Q: What does DFT-HSE06 give for the (110) surface plane of iron germanide Fe3Ge [Fm-3m] (4.0 Å film)?
A: The density of states within about 0.2 eV of the Fermi energy is 0.346 states/eV per atom, the spin polarisation of the electronic states near the Fermi level is -34.95 % and the maximum atom-resolved spin moment is 3.131 Bohr magnetons.

Q: What does PET-OMat-S (machine-learned potential) give for a Hf dopant on a La site (Hf_La) in lanthanum copper oxide La2Cu2O5 [P42/m] (1 in 8)?
A: The substitutional energy is -0.08 eV.

Task: estimate the PET-MAD-S 1.6 (machine-learned potential) result for a sheet of ordered InTe0.25Se0.5S0.25.
Answer: alloy formation energy referenced to the corresponding In4Se3S and In4Te3S sheets 1.334 meV atom⁻¹

Task: estimate the DFT (LDA) result for a neutral N monovacancy (V_N) in ordered In1.5Ga0.5NAs [Cmm2] (32-atom cell, from the pure elements) (remark: doubtful: it includes the strain energy of another functional's geometry).
Answer: ΔE_f 0.62 eV

Task: estimate the r2SCAN+rVV10 result for Sb substituting for As (site 1 of 3) in Al6PAs5 [C222] (1 in 10).
Answer: substitutional energy 1.02 eV

Q: What does DFT-PBEsol give for Ti2CoPd [Cmmm]?
A: The density of states within about 0.4 eV of the Fermi energy is 1.173 states/eV per atom, the Voigt–Reuss–Hill shear modulus is 46.93 GPa, the Young's modulus (Voigt–Reuss–Hill average) is 129.6 GPa, the Poisson's ratio (Voigt–Reuss–Hill average) is 0.381, the polycrystalline longitudinal sound velocity is 5.577 km/s and the transverse sound velocity v_t of the polycrystalline aggregate is 2.443 km/s.

Q: What does PBEsol+SOC give for the Ni-Cu-Au compound Ni8CuAu [C2/m]?
A: The density of states within about 0.4 eV of the Fermi energy is 1.468 states/eV per atom, the maximum atom-resolved spin moment is 0.620 Bohr magnetons and the maximum magnitude of the site-projected orbital moment is 0.049 Bohr magnetons.

Task: estimate the DFT-HSE06 result for Ag25Ge2 [Immm] (close pair) (remark: doubtful: it includes the strain energy of another functional's geometry).
Answer: binding energy E_b of the defect pair (negative for attraction) 0.080 eV

Task: estimate the BEEF-vdW result for FeRh4ZnSnPb [I-4m2] (remark: doubtful: it includes the strain energy of another functional's geometry).
Answer: formation energy -0.18 eV atom⁻¹

Q: What does DFT-PBEsol give for the Ta-Ag-Cu-Al compound Ta2AgCuAl2 [Pm] (remark: doubtful: the average over energy may be far from the value at the Fermi level itself, and can even change the other way)?
A: The density of states within about 0.4 eV of the Fermi energy is 0.656 states/eV per atom.

Q: What does HSEsol give for a neutral Cu vacancy in BaCu2Al3 [Cmcm] (24-atom cell)?
A: The density of states within about 0.4 eV of the Fermi energy is 0.265 states/eV per atom.

Q: What does SevenNet-l3i5 (machine-learned potential) give for the (100) surface plane of K2NaTiOF5 [I4mm] (11.7 Å film)?
A: The specific surface energy is 0.39 J m-2.